First-principles data

When the (110) surface of chalcopyrite LiInTe2 (space group I-42d) (4.6 Å film) is calculated with GGA-PBE, the E_vac − E_CBM is 3.88 eV.

We ran AM05 on the (11-20) facet of Cs₂O (space group R-3m) (6.4 Å film) and found that its E_vac − E_CBM is 0.51 eV. Measurements on Cs2O (R-3m) find an electron affinity of 0.6 eV (n-type).

When the (0001) facet of hexagonal-diamond Ge (space group P6₃/mmc) (13.2 Å film, hydrogen-capped) is calculated with WC, the E_vac − E_CBM is 4.04 eV.

When the (110) facet of zinc-blende AlAs (10.0 Å film) is calculated with GGA-PBE, the E_vac − E_CBM is 4.36 eV. Measurements on AlAs (F-43m) find an electron affinity of 3.5 eV (approximate value).

When the (001) facet of SnOS (space group P2₁3) (11.5 Å film) is calculated with GGA-PBEsol, the E_vac − E_CBM is 5.23 eV.

We ran HSE06@PBE on the (110) facet of rock-salt MgO (8.8 Å film) and found that its E_vac − E_CBM is 2.21 eV. In experiments on MgO (Fm-3m), the electron affinity is 1.2 eV.

We ran PBE0@PBE on the (110) facet of ordered Sn₀.₅Si₀.₅O₂ (space group C222₁) (5.1 Å film) and found that its E_vac − E_CBM is 4.78 eV.

We ran LDA on the (10-10) facet of Al₂InGaO₆ (space group P-3m1) (8.2 Å film) and found that its E_vac − E_CBM is 4.57 eV.

When the (001) facet of anatase HfO₂ (space group I4₁/amd) (7.9 Å film) is calculated with GGA-PBE, the E_vac − E_CBM is 2.13 eV. Experiment gives HfO2 (phase not stated) an electron affinity of 2.7 eV.

We ran GGA-PBEsol on the (100) facet of ordered AlP₀.₄As₀.₆ (space group I-4m2) (7.9 Å film) and found that its E_vac − E_CBM is 4.40 eV.

We ran r²SCAN on the (001) facet of scheelite-type PbWO₄ (6.0 Å film) and found that its E_vac − E_CBM is 3.54 eV.

We ran SCAN on the (11-20) facet of ordered In₀.₅Al₀.₅Sb (space group R3m) (9.1 Å film) and found that its E_vac − E_CBM is 3.95 eV.